DFT results

Ti-Ta-Ru-Al compound TiTa2Ru5Al2 in P4/mmm by r²SCAN+rVV10 -> theoretical band gap 0.00 eV
V5BGe3 in P63/mcm, Al at the B position, 1-in-4 replacement by r²SCAN+SOC -> density of electronic states g(E) within roughly 0.4 eV on either side of the Fermi level 0.691 states/eV per atom
D03 GaFe3, Sn at the Fe position (next to 4 Fe and 4 Ga), 1-in-24 replacement by r²SCAN+rVV10 -> spin polarisation of the electronic states near the Fermi level -50.24 %, total spin moment per cell 58.22 μ_B, maximum local spin moment 2.714 μ_B
beta-Pu2O3, neutral H interstitial, 30-atom simulation cell by DFT-r2SCAN -> total spin moment per cell 59 μ_B, maximum local spin moment 4.924 μ_B
Ni-Au-In-Bi compound Ni3AuInBi in P3m1, Pb at the In position, 1-in-6 replacement by DFT-HSE06 -> density of electronic states g(E) within roughly 0.4 eV on either side of the Fermi level 0.342 states/eV per atom
Mn-Au-Ag compound MnAu2Ag in I-4m2, (100) surface plane, 4.0 Å thick by PBEsol+SOC (remark: doubtful: it includes the strain energy of another functional's geometry) -> surface energy 1.36 J/m2
La-Zn-Al compound LaZn2Al2 in I4/mmm, neutral vacant Al site, 25-site supercell, all Δμ = 0 relative to the elemental phases by PET-OMat-S (machine-learned potential) -> energy of formation 1.65 eV
Mg-Ti-Zn compound MgTiZn6 in P4/mmm, Cd at the Mg position, 1-in-4 replacement by DFT-r2SCAN -> substitution energy E_sub 0.51 eV
CoPt2 in I4/mmm by DFT-PBEsol -> formation energy -0.09 eV per atom
TiNiGe (titanium nickel germanide) in P4/nmm, Hf at the Ti position, 1-in-8 replacement by DFT-r2SCAN -> density of electronic states g(E) within roughly 0.4 eV on either side of the Fermi level 0.530 states/eV per atom
Hg3S2Se in Cc by DFT-r2SCAN -> formation energy -0.23 eV per atom
Co-Ni-Cu compound Co3NiCu3 in R3m, (11-20) surface plane, 6.2 Å thick by MACE-MPA-0 (machine-learned potential) -> surface energy 2.04 J/m2
UPS in P4/nmm, (100) surface, 11.1 Å film by DFT-r2SCAN -> electron work function 3.91 eV
Pb4SnS5 (lead tin sulfide) in I4/m, (100) surface plane, 13.9 Å thick by PET-OMat-S (machine-learned potential) -> surface energy 0.26 J/m2
Ba2UCu2S5 (barium uranium copper sulfide) in C2/m, neutral vacant Cu site, 30-site supercell, all Δμ = 0 relative to the elemental phases by DFT-r2SCAN (remark: doubtful: it includes the strain energy of another functional's geometry) -> energy of formation 0.28 eV
ordered W0.25Mo0.75 in Fm-3m, Fe at the Mo position (next to 8 Mo), 1-in-24 replacement by r²SCAN+rVV10 (remark: doubtful: the moment doesn't fit the electron count, so bands are partly filled on this k-mesh) -> theoretical gap between the highest occupied and lowest unoccupied levels 0.000 eV
ordered MoS0.6Se1.4 in Cm by PET-OMAD-S+D3(BJ) (machine-learned potential) -> formation energy -0.81 eV per atom
Fr4TeO5 in I4, Nb at the Te position, 1-in-4 replacement by DD-RSH-CAM -> total spin moment per cell 1 μ_B
NpNi2Ge2 (neptunium nickel germanide) in I4/mmm, (100) surface plane, 6.0 Å thick by PBEsol+SOC (remark: not the ground state; doubtful) -> net magnetic moment μ 0.52 μB/atom
YCr6Ge6 (yttrium chromium germanide) in P6/mmm, (10-11) surface plane, 11.6 Å thick by DFT-r2SCAN -> surface energy 1.81 J/m2
Sc3CuZn3Si2 (scandium copper zinc silicide) in P-62m by DFT-HSE06 (remark: doubtful: it includes the strain energy of another functional's geometry) -> formation energy -0.63 eV per atom
ordered PtS0.8SeTe0.2 in P3m1 by r²SCAN+D3(BJ) -> unit-cell parameter a 3.684 Å, unit cell dimension c 26.05 Å
Ba2Sr4Bi3O2 (barium strontium bismuth oxide) in I4/mmm by DFT-PBEsol -> K_0 37 GPa
K3AgH4 (potassium silver hydride) in Imm2 by DFT-HSE06 -> lowest photon energy hν with α ≥ 10 μm⁻¹ 3.618 eV, reflectance (589 nm) 9.554 %, n at 589 nm 1.895, optical constant k at λ = 589 nm 0.000, n at 193 nm 1.294, optical constant k at λ = 193 nm 0.850
Ta-Pt-Cu-Zn compound TaPtCuZn in F-43m by DFT-HSE06 -> density of electronic states g(E) within roughly 0.4 eV on either side of the Fermi level 0.263 states/eV per atom
Ni2Zr2Ge3 (nickel zirconium germanide) in P21/m, Au at the Ni position, 1-in-8 replacement by DFT-HSE06 -> density of electronic states g(E) within roughly 0.4 eV on either side of the Fermi level 0.307 states/eV per atom
Mn2CoAl in F-43m, Li substituting for Co, 1 in 8 by DFT-r2SCAN (remark: doubtful) -> substitution energy E_sub 1.07 eV
Ra2GeO4(001) slab in I4/mmm, 13.3 Å thick by DFT-PBEsol -> ionization potential (IP) 2.90 eV
Mg-Sn-Bi compound Mg6Sn5Bi in Immm by DFT (LDA) (remark: doubtful: it includes the strain energy of another functional's geometry) -> formation energy -0.08 eV per atom
Mg4Pd3Au in R-3m, neutral Mg vacancy (14-fold site), 32-atom cell, from the pure elements by GAM (remark: doubtful: it includes the strain energy of another functional's geometry) -> energy of formation 2.11 eV
Ag-Cu-In compound Ag3CuIn3 in P63/mmc, (10-10) surface plane, 14.4 Å thick by PET-OMAD-S (machine-learned potential) -> surface energy 0.69 J/m2
A15 AuTi3, Pb at the Au position, 1-in-8 replacement by MACE-MPA-0 (machine-learned potential) -> substitution energy E_sub 1.21 eV